{"formula": "Ni5Ta", "sg": "#216", "case": "+1.2% uniaxial strain parallel to [111]", "xc": "DFT (PBEsol)", "mean atomic volume [Å3/atom]": 12}
{"formula": "NiZrGe half-Heusler", "case": "biaxial ε∥ = +1.5%, (001) plane", "xc": "SG4", "strain energy per atom [meV atom⁻¹]": 6.474, "direction-averaged in-plane stress σip (positive for tension) [GPa]": 4.237}
{"formula": "BiLaCs2S4", "sg": "#10", "xc": "DFT (PBEsol)", "average electron effective mass [m_0]": 0.38}
{"formula": "GaTi4Si", "sg": "#97", "xc": "r2SCAN meta-GGA", "phonon contribution to the basal-plane electrical resistivity at 300 K [μΩ·cm]": 51.11, "phonon-induced electrical resistivity in the c direction at 300 K [μΩ·cm]": 19.39, "λep": 0.340, "electron mean free path at 300 K [nm]": 4.379}